Simulation summary

(010) monoclinic TaNbP4 surface (space group Cm, No. 8), 8.1 Å thick; PW91; work function 4.25 eV
VTaC2 (space group R-3m), neutral V vacancy, 28-atom cell, from the pure elements; PET-OMat-S (machine-learned potential); formation energy 3.78 eV
trigonal GeSi2C2Sn (space group P3m1, No. 156); r2SCAN meta-GGA; lattice constant a 3.500 Å; lattice constant c 8.799 Å; density 4.830 g/cm³; mean distance to the nearest neighbour 2.059 Å; shortest distance between two atoms 1.870 Å
monoclinic Ir2PtPdSi4 (space group Pm, No. 6); GGA-PBE; density of states within about 0.4 eV of the Fermi level 0.190 states/eV per atom